Calculated properties

Compound, Case, Functional, Remark, Result
amorphous HfO2 with 6.7 F atoms/nm², "surface Hf atom (bonded to 6 O, and to F of the adsorbate; 3.8 Å below the adsorbate-free surface's top heavy atom; one of 2 alike) beside reacted NF3 (split into NO (with O from the slab, with no bond to the surface) and 3 × F (on Hf)), 0.84 nm⁻² coverage", PBEsol ΔSCF on r2SCAN+rVV10 geometries, "its lab check passed, but had no case like this; one small patch, and a learned potential made the glass; the surface is metastable, as it has a lower form; its calibration, in a metal, may not carry over; other products may be lower; less sure for a transition metal in a compound", "core-level Hf 4f7/2 binding energy (from the vacuum level of the adsorbate-free surface, calibrated to one measured line) 22.10 eV"
0.25 ML O(hcp)/Ru(0001)-(2×2), "Hf atom (bonded to 4 N, and to O of the surface) of intact adsorbed Hf(NEt2)4, 0.57 nm⁻² coverage", r2SCAN ΔSCF on r2SCAN+rVV10 geometries, "its lab check passed, but had no case like this; its calibration, in a metal, may not carry over; less sure for a transition metal in a compound", "core-level Hf 4f7/2 binding energy (from the Fermi level, calibrated to one measured line) 15.24 eV"
α-quartz SiO2(10-10) with 7.6 vicinal silanols per nm², "Hf atom (bonded to 4 Cl, and to O of the surface) of intact adsorbed HfCl4, 0.76 nm⁻² coverage", r2SCAN ΔSCF on r2SCAN+rVV10 geometries, "its lab check passed, but had no case like this; its calibration, in a metal, may not carry over; less sure for a transition metal in a compound", "core-level Hf 4f7/2 binding energy (from the vacuum level of the adsorbate-free surface, calibrated to one measured line) 23.30 eV"